Computed values

Task: estimate the r2SCAN+U result for CoAsO2Cl [P2_1/m, monoclinic].
Answer: Co 3d orbital occupancy per atom 7.2, cobalt 3d band centre (filled states only, valence band top at zero) -3.55 eV, As 4s orbital occupancy per atom 1.5, arsenic 4s band centre (filled states only, valence band top at zero) -7.60 eV, As 4p orbital occupancy per atom 1.7 and arsenic 4p band centre (filled states only, valence band top at zero) -4.34 eV

Task: estimate the r2SCAN+U result for MgMn2(PO4)2 [P-1, triclinic].
Answer: Mn 3d orbital occupancy per atom 5.2, manganese 3d band centre (filled states only, valence band top at zero) -2.26 eV, P 3p orbital occupancy per atom 1.0, phosphorus 3p band centre (filled states only, valence band top at zero) -6.25 eV, O 2p orbital occupancy per atom 5.1 and oxygen 2p band centre (filled states only, valence band top at zero) -4.00 eV

Q: What does r2SCAN+rVV10 give for AgPb2PaS5 [Cmc2_1, orthorhombic]?
A: The Pa 5f orbital occupancy per atom is 1.7, the protactinium 5f band centre (filled states only, valence band top at zero) is -1.59 eV, the S 3p orbital occupancy per atom is 4.5 and the sulfur 3p band centre (filled states only, valence band top at zero) is -2.37 eV.

Task: estimate the r²SCAN result for Sr2LaPd9 [P6_3/mmc, hexagonal].
Answer: La 5d orbital occupancy per atom 1.8, centroid of the occupied La 5d PDOS (E_F = 0) -2.67 eV, La 4f orbital occupancy per atom 0.2, centroid of the occupied La 4f PDOS (E_F = 0) -2.02 eV, Pd 4d orbital occupancy per atom 9.4 and centroid of the occupied Pd 4d PDOS (E_F = 0) -2.54 eV

Q: What does r²SCAN give for ScZrN2 [P4/mmm, tetragonal]?
A: The Sc 3d orbital occupancy per atom is 1.5, the centroid of the occupied Sc 3d PDOS (E_F = 0) is -4.12 eV, the Zr 4d orbital occupancy per atom is 2.3, the centroid of the occupied Zr 4d PDOS (E_F = 0) is -4.40 eV, the N 2p orbital occupancy per atom is 4.2 and the centroid of the occupied N 2p PDOS (E_F = 0) is -4.74 eV.

Task: estimate the r²SCAN result for BaMgCuSn2 [I-4m2, tetragonal].
Answer: Ba 5p orbital occupancy per atom 6.0, centroid of the occupied Ba 5p PDOS (E_F = 0) -13.68 eV, Cu 3d orbital occupancy per atom 9.8, centroid of the occupied Cu 3d PDOS (E_F = 0) -2.64 eV, Sn 5s orbital occupancy per atom 1.6 and centroid of the occupied Sn 5s PDOS (E_F = 0) -7.37 eV

Task: estimate the r²SCAN result for TbCr2Si2 [I4/mmm, tetragonal].
Answer: Tb 5d orbital occupancy per atom 2.3, centroid of the occupied Tb 5d PDOS (E_F = 0) -2.43 eV, Cr 3d orbital occupancy per atom 5.0, centroid of the occupied Cr 3d PDOS (E_F = 0) -1.97 eV, Si 3p orbital occupancy per atom 3.1 and centroid of the occupied Si 3p PDOS (E_F = 0) -3.00 eV

Q: What does r²SCAN give for HfFe2Al5 [I4/mmm]?
A: The Hf 5d orbital occupancy per atom is 3.6, the centroid of the occupied Hf 5d PDOS (E_F = 0) is -2.68 eV, the Fe 3d orbital occupancy per atom is 6.8, the centroid of the occupied Fe 3d PDOS (E_F = 0) is -2.92 eV, the Al 3p orbital occupancy per atom is 2.3 and the centroid of the occupied Al 3p PDOS (E_F = 0) is -4.13 eV.